DFT results

## gallium(III) nitride (GaN) (space group P63mc), glide on (0001) with slip vector 1/3[2-1-10], shuffle-type slip plane
PBEsol on r2SCAN geometries results
remark: not checked against measurements
γ_usf, relaxed parallel as well as perpendicular to the slip plane: 2263 mJ/m²

## amorphous SiO2 with 4.1 OH/nm², reaction O-H* + Mo(NMe2)4 → O-Mo(NMe2)3* + HNMe2 (Mo(NMe2)4 = tetrakis(dimethylamido)molybdenum) at a full inhibitor layer of (dimethylamino)trimethylsilane (bound by SiMe3(NMe2) + H* → SiC3H9* + C2H7N; 2.8 per nm²), less one molecule per cell,, supercell area of 1.45 nm²
r2SCAN+rVV10 results
remark: not checked against measurements; its electronic state is in doubt; one patch of a glass that a learned potential made; the slab has a lower form
reaction energy to the adsorbed products, relative to the separated reactants: -1.00 eV

## bare alpha-MoO3(010), ligand transfer O* + SO2Cl2 → O-SO2Cl* + Cl*, which hands Cl to a top Mo atom (originally bonded to 6 O), cell area 1.29 nm²
r2SCAN+rVV10 results
remark: the slab may be too thin
equilibrium length of the newly formed Cl-Mo bond in the optimized product structure: 2.29 angstrom
equilibrium length of the newly formed S-O bond in the optimized product structure: 1.56 angstrom

## indium gallium zinc oxide (InGaZnO4) (space group P2/m), pair made of antisite zinc on the gallium sublattice and oxygen-site nitrogen, row-ordered Ga/Zn, charge state +3, S = 1/2, at the O site (1 Ga + 3 In, average distance 2.15 Å), approximately C1 symmetry
PBEsol on HSE06 geometries results
integrated spin density summed over all Ga sites: 0.00 electrons
integrated spin density summed over all In sites: 0.03 electrons
integrated spin density summed over all N sites: 0.56 electrons
integrated spin density summed over all O sites: 0.39 electrons
integrated spin density summed over all Zn sites: 0.03 electrons

## aqueous ligand substitution [CdCl2(H2O)4] + Cl⁻ → [CdCl3(H2O)3]⁻ + H2O
ωB97M-V/C-PCM//B3LYP-D4 with no outer waters results
remark: the same calculation in ωB97M-V/SMD missed its lab check
log K for binding at 25 °C: 3.9

## bare NiAl(110), surface Al atom (bonded to 6 Ni and 4 Al, and to Cl of the adsorbate; level with the adsorbate-free surface's top heavy atom; one of 2 alike) beside reacted SOCl2 (split into OS (on Al and Ni) and 2 × Cl (on Al and Ni)), coverage 1.08 per nm²
r2SCAN on r2SCAN+rVV10 geometries results
remark: other products may be lower
ground-state Bader charge of Al: 1.68 e
Bader charge of Al with the core hole (hole charge included): 0.16 e
range of initial-state Al 2p3/2 core-level shifts among like atoms (max − min): 0.24 eV

## metathesis reaction RhCl(CO)2(g) + SiH3N(CH3)2(g) → Rh(N(CH3)2)(CO)2(g) + SiH3Cl(g)
collision-limit rate theory on ωB97M-V//ωB97X-D3(BJ) results
remark: not checked against measurements; no saddle was found, and the real rate may be far lower; the pair may be trapped as a complex
upper bound on log10 k_HPL at 100 °C (k in cm³/molecule/s): -15.4
upper bound on log10 k_HPL at 200 °C (k in cm³/molecule/s): -14.4
upper bound on log10 k_HPL at 300 °C (k in cm³/molecule/s): -13.7
upper bound on log10 k_HPL at 400 °C (k in cm³/molecule/s): -13.2

## nonpolar o-phase (Pbcn) ZrO2 (001) film with 6 layers of metal ions and vacuum on both sides, indexing cell 5.0 Å × 5.6 Å × 5.2 Å, H2O uptake of 1 per 28 Å² per side
r2SCAN+rVV10 results
remark: not checked against measurements; the Pbcn crystal isn't quite a minimum; it may have no barrier to the lower form; only metastable
average metal–oxygen bond distance for surface O bonded to 2 cations: 1.97 angstrom
average Bader charge of 2-fold coordinated surface O: -1.25 e
average metal–oxygen bond distance for surface O bonded to 3 cations: 2.15 angstrom
average Bader charge of 3-fold coordinated surface O: -1.37 e
average bond length of surface OH bridging 2 metal atoms: 2.23 angstrom
mean QTAIM charge of surface OH with 2 nearest-neighbour cations: -0.71 e

## rock-salt magnesia, magnesium-site lead, with 1 × 10²⁰ cm⁻³ of charge-neutral defects
r2SCAN + T-matrix and Boltzmann transport results
remark: this method missed its lab check
average defect scattering rate of 2 THz phonons from mass contrast alone: 15 ns⁻¹
average defect scattering rate of 3 THz phonons from mass contrast alone: 680 ns⁻¹
average defect scattering rate of 4 THz phonons from mass contrast alone: 150 ns⁻¹
average defect scattering rate of 6 THz phonons from mass contrast alone: 45 ns⁻¹
average defect scattering rate of 8 THz phonons from mass contrast alone: 27 ns⁻¹
average defect scattering rate of 12 THz phonons from mass contrast alone: 22 ns⁻¹

## unsupported 8-cation-layer (011) slab cleaved from ferroelectric o-Hf0.5Zr0.5O2 (Pca21), polarization along c, Hf and Zr on alternating planes, (1×2) surface cell of 75 Å² with 3 OH⁻ bound to the positive side and 3 H⁺ to the negative side
one-shot HSE06 on r2SCAN+rVV10 orbitals and geometries results
remark: not checked against measurements; includes the effect of the field from its faces' net charge; it may have no barrier to the lower form; rough, as the bare film leaves this phase; only metastable
reaction energy relative to the bare film per pair of charges added to the surfaces, with uptake of H2O (negative if favorable): -0.901 eV

## the reaction HCHO* → HCO* + H* on Ir(111)
rev-vdW-DF2 results
remark: the saddle is mainly another motion than the bond's breaking
length of the breaking C-H bond in the transition state: 1.15 angstrom
magnitude of the TS imaginary frequency with the slab atoms held fixed: 167 cm^-1
Q_ads^TS (Bader, net): -0.39 e
ZPE difference between transition state and initial state: -0.08 eV

## the gas-phase reaction Al(allyl)Cl2 → AlCl2 + allyl
ωB97M(2)//PBE0-D3(BJ) results
remark: not checked against measurements
bond dissociation enthalpy at 298 K: 282.7 kJ mol⁻¹